DFT results

1. capture of a free electron by vapor-phase CF3SO3H with dissociation to CF3SO2⁻ + OH, parent molecule: trifluoromethanesulfonic acid: ωB97M-V//ωB97X-D3(BJ) (remark: not checked against measurements) thermochemical threshold energy at 0 K 0.26 eV
2. gas-phase dissociative ionization e⁻ + BMe(AsH3) → B(AsH3) + CH3⁺ + 2 e⁻: ωB97M-V//ωB97X-D3(BJ) (remark: not checked against measurements; a ground state's spin is unsure) thermochemical threshold energy at 0 K 13.62 eV
3. gas-phase dissociative ionization e⁻ + GeMe3(tBu) → GeMe2(tBu)⁺ + CH3 + 2 e⁻: ωB97M-V//ωB97X-D3(BJ) (remark: not checked against measurements) thermochemical threshold energy at 0 K 9.53 eV
4. dissociative electron ionisation of an isolated CoH(CO)2 molecule into CoH(CO)⁺, neutral CO and 2 outgoing electrons: r2SCAN-D4//ωB97X-D3(BJ) (remark: not checked against measurements; a ground state's spin is unsure) thermochemical threshold energy at 0 K 9.97 eV
5. TaI⁺ + I + 2e⁻ channel in electron ionization of gaseous TaI2: r2SCAN-D4//ωB97X-D3(BJ) (remark: not checked against measurements; includes a large, rough spin-orbit shift; a ground state's spin is unsure) thermochemical threshold energy at 0 K 10.90 eV
6. Cl-loss channel forming CHF2⁻ in DEA to gaseous CHF2Cl: CCSD(T)//ωB97X-D3(BJ) (remark: not checked against measurements) thermochemical threshold energy at 0 K 2.94 eV
7. the gas-phase dissociative ionization e⁻ + ZnMe(SiCl3) → Zn(SiCl3) + CH3⁺ + 2 e⁻: PBE0-D3(BJ)//ωB97X-D3(BJ) (remark: not checked against measurements) thermochemical threshold energy at 0 K 12.90 eV
8. gas-phase dissociative electron attachment e⁻ + Zr(NMe2) → Zr + NMe2⁻: r2SCAN-D4//ωB97X-D3(BJ) (remark: not checked against measurements; a ground state's spin is unsure; an atom's spin-orbit lowering may be too small) thermochemical threshold energy at 0 K 3.01 eV